Computed values

r²SCAN run on ZrPtSi (Pnma) finished: shear modulus (VRH average) = 108.9 GPa, E_VRH = 275.9 GPa, ν_VRH = 0.266, longitudinal wave velocity of the polycrystalline aggregate = 5.669 km s⁻¹, polycrystalline shear wave velocity = 3.200 km s⁻¹, Debye characteristic temperature from elastic data = 417.5 K
MS-PBEl run on ordered Sn0.875Si0.125 (R3m), under biaxial strain of -0.75% in the (11-20) plane finished: density of states N(E) averaged over approximately E_F ± 0.2 eV = 0.054 states/eV per atom
r²SCAN run on ZrMoS4 (Pmmn) finished: density of states N(E) averaged over approximately E_F ± 0.4 eV = 0.539 states/eV per atom
AM05 run on LiTiRhPb (F-43m) finished: bulk elastic modulus = 125 GPa
r²SCAN run on Mg2Zn3Al (R-3m), +1.6% biaxial strain in the (0001) plane finished: a = 5.291 Å, D_calc = 4.435 g/cm3, mean nearest-neighbour (NN) spacing = 2.736 Å, maximum first-shell Zn–neighbour separation r_max = 2.646 Å
HSE06 run on In2GaAlAs3P (Cm) finished: calculated lowest direct bandgap = 1.275 eV
PET-OMat-S (machine-learned potential) run on HfNiGe2 (P4/nmm) finished: bulk elastic modulus = 127 GPa
LDA run on MgYPdGa (F-43m) finished: ΔH_f = -0.7 eV/atom
r²SCAN run on LiVI3 (P6_3/mmc) (remark: not the ground state) finished: highest spin magnetic moment among all atomic sites = 2.781 Bohr magnetons
PET-OMAD-S+D3(BJ) (machine-learned potential) run on Rb2NaInI4 (P2/m) finished: V/N = 39 Å3/atom
r²SCAN run on LuSiS (P4/nmm) finished: V/N = 19 Å3/atom
PBEsol run on MnCoNiAl (F-43m) finished: density of states N(E) averaged over approximately E_F ± 0.2 eV = 0.567 states/eV per atom, ⟨v_F⟩ = 3.696 10⁵ m/s, near-E_F spin polarization = -14.83 %, shear modulus (VRH average) = 90.77 GPa, E_VRH = 234.2 GPa, c11 = 244.1 GPa